Computed values

- Sc2Zn4AlGa3 in C222: HSE06 E_f -0.29 eV/atom
- WTaGe2Si2 in Cm: WC (remark: doubtful: it includes the strain energy of another functional's geometry) E_f -0.26 eV/atom
- Nb4CN in I-4m2: OFR2 (remark: doubtful: it includes the strain energy of another functional's geometry) E_f -0.72 eV/atom
- Sn2PbGeSe2Te2 in Pm: TM (remark: doubtful: it includes the strain energy of another functional's geometry) E_f -0.32 eV/atom
- LiIrS2 in P-3m1: PET-OMat-S (machine-learned potential) E_f -0.76 eV/atom
- CsAg2Cl2I in P2_1/m: HSE06 E_f -1.07 eV/atom
- YCuP2 in I-4m2: LDA E_f -0.91 eV/atom
- Zr4Ta4Si3Ge in Amm2: LDA (remark: doubtful: it includes the strain energy of another functional's geometry) E_f -0.73 eV/atom